Simulation summary

NbCo4Cu (space group F-43m), Zn substituting for Co, 1 in 16 / optB88-vdW (remark: doubtful) / net spin magnetic moment per cell: 9.125 Bohr magnetons
SnGeTe3 (space group P-31m) / r2SCAN+rVV10 / DOS within ~0.4 eV of EF: 0.325 states/eV per atom
Al2La3Mg (space group P-3m1), Sr replacing La (next to 4 Al and 4 Mg), 1 in every 18 substituted / PBEsol / DOS within ~0.4 eV of EF: 0.763 states/eV per atom
CuAu5Ag4 (space group P2/m) / r2SCAN / E_form: -0.06 eV/atom
LaPdGaAl (space group R3m), (11-20) surface, 8.5 Å film / LDA / work function Φ: 3.94 eV
CuAu5Ag (space group Imm2) / r2SCAN (remark: doubtful: the cell and its end members may not have kept one structure) / ΔE_mix vs. Immm Ag6Cu and Immm Au6Cu: -20.70 meV atom⁻¹
NiAl2O4 (space group I41/amd), Sc substituting for Al, 1 in 8 / PBEsol / unit-cell parameter a: 5.762 Å / lattice parameter c: 8.119 Å / doped-site bond distance d_avg, averaged over the 6 nearest neighbours: 2.079 Å / relative variation of the volume per atom: 2.560 %
AuPt (space group P4/nmm), neutral N interstitial defect, in the platinum-rich limit, using a cell of 36 atoms / PBEsol (remark: doubtful) / E_form: 2.85 eV
Ba2Si (dibarium silicide) (space group Pnma), P replacing Si, 1 in every 8 substituted / HSE06 / calculated maximum gap around the Fermi energy: 0.358 eV / calculated energy of the lowest unoccupied state relative to the highest occupied state: 0.000 eV
Ti3SrO7 (space group P2_1/m) / MGGAC / electron effective mass: 1.76 m_e
ZrNiAl (space group P-62m), Sc substituting for Zr, 1 in 9 / r2SCAN / substitutional energy: 0.00 eV
AlGa7Se7S (space group P3m1), Ge replacing Ga (site 4 of 7), 1 in every 21 substituted / r2SCAN+D3(BJ) (remark: doubtful) / calculated maximum gap around the Fermi energy: 0.663 eV
PdMnS2 (space group R-3m), (11-20)-oriented surface, d_slab = 6.2 Å / HSE06 (remark: doubtful: it includes the strain energy of another functional's geometry) / specific surface energy: 0.32 J/m²
BaLi2SiSSe3 (space group Cm), Sb replacing Se (site 1 of 2), 1 in every 12 substituted / WC / net spin magnetic moment per cell: 1 Bohr magnetons / maximum spin magnetic moment on a single atom: 0.547 Bohr magnetons
ZnTa2O6 (zinc tantalate) (space group P4_2/mnm), Ni replacing Zn, 1 in every 4 substituted / r2SCAN / net spin magnetic moment per cell: 2 Bohr magnetons / maximum spin magnetic moment on a single atom: 1.693 Bohr magnetons
Hg2SnCs2Te4 (space group C2/m), (010)-oriented surface, d_slab = 9.4 Å / HSE06 / calculated direct band gap: 1.351 eV
Cr2MoW3 (space group P4/mmm) / HLE17 / DOS within ~0.2 eV of EF: 0.519 states/eV per atom
Ni7Co4Fe (space group P-1) / r2SCAN+rVV10 / net spin moment: 1.27 μB/atom
BiMgS2Br, thin (100)-oriented layer, thickness t ≈ 13 Å (ordered-cell indices), Sb substitution at the outermost Bi sites / HSE06 / calculated direct band gap: 2.036 eV
hexagonal delafossite CuYO2, As replacing O, 1 in every 16 substituted / HSE06 (remark: doubtful: it includes the strain energy of another functional's geometry) / substitutional energy: 6.09 eV
Al3Pt2 (space group P-3m1), Nb replacing Al (6-fold site), 1 in every 18 substituted / HSE06 / DOS within ~0.4 eV of EF: 0.190 states/eV per atom
Nb4O5 (space group P42/nmc), (001) surface, 7.2 Å film / PET-OMat-S (machine-learned potential) / specific surface energy: 1.66 J/m²
Fr2PtH2 (space group I4/mmm), (100) surface, 8.8 Å film / PBEsol / ionisation energy: 2.19 eV
AlCu6Ni (space group P4/mmm), Pt replacing Cu (next to 2 Al, 8 Cu and 2 Ni), 1 in every 24 substituted / PBEsol / substitutional energy: -0.80 eV
Ir5Co (space group Pm) / PBEsol+DMFT / long-time d-shell moment in the paramagnet (maximum over sites): 0.662 Bohr magnetons / highest instantaneous on-site magnetic moment of the d electrons: 1.629 Bohr magnetons / quasiparticle mass renormalisation: 1.327
Mg2CaS3 (space group P-3m1), neutral Mg self-interstitial, supercell of 24 atoms / LDA (remark: doubtful) / net spin magnetic moment per cell: 0.000 Bohr magnetons
Al3GaCu2 (space group P-4m2), neutral missing Al atom (site 3 of 3), supercell of 48 atoms / optB88-vdW / DOS within ~0.4 eV of EF: 0.339 states/eV per atom
HgCd4Te5 (space group Cm) / r2SCAN / cell volume per atom: 35.3 Å3/atom
Rb2MgCl2I2 (space group I4/mmm), (100) surface, 5.1 Å film / r2SCAN+rVV10 / ionisation energy: 5.92 eV
Sn2HfSiO8 (space group Immm), (010)-oriented surface, d_slab = 9.8 Å / rMS-RPBEl (remark: doubtful: it includes the strain energy of another functional's geometry) / specific surface energy: 0.83 J/m²
InI2 (indium diiodide) (space group Pnna), (001)-oriented surface, d_slab = 16.6 Å / SG4 / calculated bandgap energy: 2.11 eV
Ga3NPAs (space group Imm2), (100) surface, 3.7 Å film / MGGAC / E_vac − E_CBM: 4.07 eV